First-principles data

When Ca2Ti5O9 (space group P-1) is calculated with r²SCAN+U, the density is 4.34 g/cm³ and the energy above competing phases is 24 meV/atom.

When PtCd3 (space group Pm-3m, No. 221) is calculated with r2SCAN, the density is 11.95 g/cm³, the energy above competing phases is 74 meV/atom, the cohesive energy is 2.45 eV/atom and the states at Fermi level is 0.29 per eV per atom.

When C16 Zr2Ni (space group I4/mcm, No. 140) is calculated with r2SCAN, the density is 7.29 g/cm³, the energy above competing phases is -1 meV/atom, the cohesive energy is 5.65 eV/atom and the states at Fermi level is 0.94 per eV per atom. Experimentally, it has a density of 7.234 g/cm³ (single crystal, 293 K).

When molybdenum monocarbide (space group P2_13, No. 198) is calculated with r2SCAN, the density is 8.63 g/cm³, the energy above competing phases is 860 meV/atom, the cohesive energy is 5.92 eV/atom and the states at Fermi level is 0.48 per eV per atom. As measured, MoC (phase not stated) has a density of 9.15 g/cm³ (298 K).

We ran r²SCAN+U on Ni4Al2Ti9O25 (space group P21) and found that its density is 4.18 g/cm³ and its energy above competing phases is 37 meV/atom.

We ran r²SCAN+rVV10 on ScSbO4 (space group P2/c, No. 13) and found that its density is 5.51 g/cm³ and its cohesive energy is 5.66 eV/atom.

We ran r2SCAN on LaIrSi3 (space group I4mm) and found that its density is 7.60 g/cm³, its energy above competing phases is -60 meV/atom, its cohesive energy is 5.91 eV/atom and its states at Fermi level is 0.31 per eV per atom.

When K3TeF (space group Pm-3m, No. 221) is calculated with r²SCAN+rVV10, the density is 3.09 g/cm³, the energy above competing phases is -57 meV/atom and the cohesive energy is 3.20 eV/atom.

We ran r2SCAN on NbRh3Ga2 (space group P2_1/m, No. 11) and found that its density is 10.40 g/cm³, its energy above competing phases is 25 meV/atom, its cohesive energy is 5.41 eV/atom and its states at Fermi level is 0.32 per eV per atom.

We ran r²SCAN+rVV10 on Cs3PbCl7 (space group P4/mbm, No. 127) and found that its density is 3.80 g/cm³, its energy above competing phases is 45 meV/atom and its cohesive energy is 3.09 eV/atom.

When Hf4OsIrPd2Sn2AsTe (space group R3m, No. 160) is calculated with r2SCAN, the density is 11.80 g/cm³, the energy above competing phases is 114 meV/atom and the cohesive energy is 5.79 eV/atom.

When Cd2GeTeSe3 (space group P1) is calculated with r²SCAN+rVV10, the density is 5.58 g/cm³, the energy above competing phases is 10 meV/atom and the cohesive energy is 2.95 eV/atom.

We ran r2SCAN on Ta7Sb2Se (space group Pmm2) and found that its density is 13.58 g/cm³, its energy above competing phases is 156 meV/atom, its cohesive energy is 6.46 eV/atom and its states at Fermi level is 0.54 per eV per atom.

When Ag3HgRu4O12 (space group C2/m) is calculated with r2SCAN, the density is 7.11 g/cm³, the cohesive energy is 4.22 eV/atom and the states at Fermi level is 0.417 per eV per atom.

We ran r2SCAN on Ca7Nb2O12 (space group P2/c, No. 13) and found that its density is 3.86 g/cm³ and its cohesive energy is 6.12 eV/atom.

When NiIn3 (space group P-3m1, No. 164) is calculated with r2SCAN, the density is 7.75 g/cm³, the energy above competing phases is 17 meV/atom, the cohesive energy is 3.10 eV/atom and the states at Fermi level is 0.45 per eV per atom.

We ran r²SCAN+U on LiFeCrO4 (space group Pnma, No. 62) and found that its density is 4.04 g/cm³ and its energy above competing phases is 134 meV/atom.

We ran r2SCAN on Ca3LaH9 (space group Cm, No. 8) and found that its density is 2.69 g/cm³, its energy above competing phases is 17 meV/atom and its cohesive energy is 3.06 eV/atom.

We ran r2SCAN on GaAl2Si2As3 (space group Pmn21) and found that its density is 3.78 g/cm³, its energy above competing phases is 50 meV/atom and its cohesive energy is 3.87 eV/atom.

We ran r²SCAN+rVV10 on AgAl3 (space group P63/mmc) and found that its density is 4.75 g/cm³, its energy above competing phases is 162 meV/atom, its cohesive energy is 3.46 eV/atom and its states at Fermi level is 0.39 per eV per atom.

We ran r2SCAN on Mg2ScO2(BO3) (space group Pbam, No. 55) and found that its density is 3.39 g/cm³, its energy above competing phases is 25 meV/atom and its cohesive energy is 6.23 eV/atom.

We ran r2SCAN on BaEuWO5 (space group Pnma, No. 62) and found that its density is 8.10 g/cm³, its energy above competing phases is 22 meV/atom and its cohesive energy is 6.24 eV/atom.

We ran r2SCAN on Ni2Ir3Pt3 (space group P4/mmm, No. 123) and found that its density is 19.25 g/cm³, its energy above competing phases is 36 meV/atom, its cohesive energy is 6.01 eV/atom and its states at Fermi level is 1.00 per eV per atom.

When Fe4N3 (space group I4/mmm, No. 139) is calculated with r2SCAN, the density is 6.76 g/cm³, the energy above competing phases is 157 meV/atom, the cohesive energy is 4.69 eV/atom and the states at Fermi level is 0.37 per eV per atom.

When tin(II) sulfide (space group Pca2_1, No. 29) is calculated with r²SCAN+rVV10, the density is 4.63 g/cm³ and the cohesive energy is 3.74 eV/atom. When SnS (Pnma) is measured, the density is 5.08 g/cm³ (288 to 298 K) and the cohesive energy is 682 kJ/mol (heats of formation).

We ran PBEsol on BaPdCd (space group P4/nmm, No. 129) and found that its density is 7.39 g/cm³ and its states at Fermi level is 0.40 per eV per atom.

We ran r²SCAN+rVV10 on Mg8TcCd8Sn15As32 (space group P-4, No. 81) and found that its density is 5.08 g/cm³, its energy above competing phases is 34 meV/atom, its cohesive energy is 3.10 eV/atom and its states at Fermi level is 0.00 per eV per atom.

When TlRhO3 (space group Pnma, No. 62) is calculated with r2SCAN, the density is 10.10 g/cm³, the energy above competing phases is 58 meV/atom and the cohesive energy is 4.03 eV/atom.

When TmAgSi (space group P-62m, No. 189) is calculated with r2SCAN, the density is 8.79 g/cm³, the energy above competing phases is -41 meV/atom and the states at Fermi level is 0.13 per eV per atom.

We ran r2SCAN on Li2Ti2As2O (space group I4/mmm, No. 139) and found that its density is 4.10 g/cm³, its energy above competing phases is 50 meV/atom and its cohesive energy is 4.48 eV/atom.

We ran r2SCAN on Y10HfN12 (space group I4mm, No. 107) and found that its density is 6.32 g/cm³, its energy above competing phases is 70 meV/atom, its cohesive energy is 6.39 eV/atom and its states at Fermi level is 0.08 per eV per atom.

We ran r2SCAN on Mn2Co2GeSi (space group P4mm, No. 99) and found that its density is 6.88 g/cm³, its energy above competing phases is 96 meV/atom, its cohesive energy is 4.36 eV/atom and its states at Fermi level is 0.35 per eV per atom.